When the (110) surface of Ba2SrSeO6 [Fm-3m] (11.8 Å film) is calculated with PBEsol, the electron affinity is 2.8 eV.

When Bi substituting for S (4-fold site) in silver aluminum sulfide [P3m1] (5.56% Bi doping) is calculated with HSE06 (remark: doubtful), the net magnetic moment of the simulation cell (spin only) is 1 Bohr magnetons.

When Ga5BAs6 [Cm] is calculated with r2SCAN, the unit-cell edge length a is 20.28 Å, the unit-cell edge length b is 3.907 Å and the unit-cell edge length c is 6.782 Å.

When orthorhombic TiNiSi [Pnma] is calculated with TM, the DOS within ~0.4 eV of EF is 0.524 states/eV per atom.

We ran r2SCAN on a (311)-oriented surface of α′-Ag3In [Pm-3m] (d_slab = 7.5 Å) and found that its work function φ is 4.3 eV.

When Pd4AuIn3 [P4/mmm] is calculated with SevenNet-l3i5 (machine-learned potential), the cell volume per atom is 18 Å^3/atom.

When a 2D slab of HfTiS2Se2 [C2/m] (layer count 4) is calculated with HSE06+D3, the computed VBM–CBM gap is 0.7 eV.

When Hg3Zn3Se2S2Te2 [Cm] is calculated with vdW-DF-C09 (remark: doubtful: it includes the strain energy of another functional's geometry), the ΔHf is -0.4 eV atom⁻¹.